First-principles data

compound  symmetry  system  functional  remark  specific surface energy [J m-2]  experiment
15R-zinc sulphide  No. 160  (11-20) surface, 3.8 Å film  PBE+D3(BJ)  doubtful: it includes the strain energy of another functional's geometry  0.65  -
WTi5C6  C2/m  (100) surface, 6.4 Å film  DFT-LDA  -  2.06  -
trigonal Pb3SSeTe  No. 156  (11-20) surface, 10.9 Å film  PET-OMAD-S (machine-learned potential)  -  0.46  -
trigonal NiCoAs2  No. 164  (11-20) surface, 7.2 Å film  DFT-LDA  doubtful: it includes the strain energy of another functional's geometry  1.39  -
hcp lutetium  -  (0001) surface, 16.4 Å film  DFT (PBEsol)  doubtful: it includes the strain energy of another functional's geometry  1.29  -
GaAl2P3  P3m1  (11-20) surface, 7.7 Å film  optB88-vdW  doubtful: it includes the strain energy of another functional's geometry  1.06  -
xenotime yttrium phosphate  No. 141  (110) surface, 4.9 Å film  DFT-LDA  -  1.19  -
orthorhombic Nb2TaCN2  No. 71  (001) surface, 9.4 Å film  PET-OMat-S (machine-learned potential)  -  1.41  -
rhombohedral IrAl  No. 166  (11-20) surface, 5.6 Å film  DFT (PBE)  doubtful: it includes the strain energy of another functional's geometry  2.05  -
B1 cadmium selenide  -  (001) surface, 8.6 Å film  DFT-LDA  doubtful: it includes the strain energy of another functional's geometry  0.45  -
AgBiS2  R-3m  (11-20) surface, 6.1 Å film  PET-OMAD-S+D3(BJ) (machine-learned potential)  -  1.06  -
tetragonal ordered InP0.5As0.5  No. 122  (110) surface, 8.5 Å film  PBE+D3(BJ)  doubtful: it includes the strain energy of another functional's geometry  0.74  -
anhydrite (calcium sulfate)  -  (100) surface, 3.5 Å film  SevenNet-0 (machine-learned potential)  -  0.34  -
monoclinic Sn2MgO3  No. 11  (010) surface, 8.0 Å film  PET-OMat-S+D3(BJ) (machine-learned potential)  -  0.86  -
MnP-type nickel germanide  -  (100) surface, 5.3 Å film  DFT (PBE)  doubtful: it includes the strain energy of another functional's geometry  1.48  -
α-Zr  P63/mmc  (10-10) surface, 13.8 Å film  DFT (PBE)  doubtful: it includes the strain energy of another functional's geometry  1.66  Zr (α (hcp), P63/mmc): mean surface energy = 1.9 J/m²
B2 ruthenium aluminide  No. 221  (110) surface, 8.5 Å film  DFT (PBE)  -  2.22  -
delafossite CoPdO2  No. 166  (11-20) surface, 4.2 Å film  r2SCAN meta-GGA  doubtful: it includes the strain energy of another functional's geometry  1.94  -
S  Pm-3m  (001) surface, 10.2 Å film  DFT (PBEsol)  doubtful: the cells may differ in a second way, such as a distortion that only some of them made, so their differences needn't come from the stated change  0.11  -
trigonal AlTaTiC  No. 164  (10-10) surface, 13.3 Å film  DFT (PBE)  -  2.81  -
anatase hafnia  -  (001) surface, 13.1 Å film  RPBE  doubtful: it includes the strain energy of another functional's geometry  0.98  -
B1 lanthanum arsenide  -  (110) surface, 10.9 Å film  r²SCAN+D3(BJ)  doubtful: it includes the strain energy of another functional's geometry  1.41  -
trigonal ordered Cd0.5Hg0.5BeS2  No. 156  (11-20) surface, 9.3 Å film  PET-OMat-S+D3(BJ) (machine-learned potential)  -  0.23  -
β-Sn  I41/amd  (001) surface, 11.1 Å film  r²SCAN+rVV10  doubtful: it includes the strain energy of another functional's geometry  0.66  Sn (I41/amd): mean surface energy = 0.69 J/m²
K3P  P63/mmc  (0001) surface, 20.3 Å film  PET-OMat-S (machine-learned potential)  -  0.19  -
orthorhombic PdSeS  No. 29  (100) surface, 11.6 Å film  DFT (PBE)  doubtful: it includes the strain energy of another functional's geometry  0.50  -
tetragonal Zr2HfCN2  No. 107  (110) surface, 9.2 Å film  DFT (PBE)  -  1.40  -
trirutile iron tellurate  -  (001) surface, 4.5 Å film  PET-OMat-S (machine-learned potential)  not the ground state  1.46  -
tetragonal ordered ZnSe0.2Te0.8  No. 82  (100) surface, 4.7 Å film  DFT (PBEsol)  -  0.50  -
monoclinic ordered Ga0.4Al0.6P0.8As0.2  No. 8  (010) surface, 5.8 Å film  revPBE  doubtful: it includes the strain energy of another functional's geometry  0.77  -
perovskite lanthanum lutetium oxide  -  (100) surface, 5.9 Å film  PET-MAD-S 1.6+D3(BJ) (machine-learned potential)  -  1.44  -
Co3NiB2  Fmm2  (110) surface, 3.6 Å film  DFT (PBE)  -  2.35  -